| Compound | Symmetry | Method | Result |
|---|---|---|---|
| Co2ScGe2 | Pbcm, #57 | PBE | enthalpy of formation -0.53 eV/atom |
| ordered Al0.5In1.5O3 | R3, #146 | HSE03 | calculated minimum vertical band gap 2.991 eV |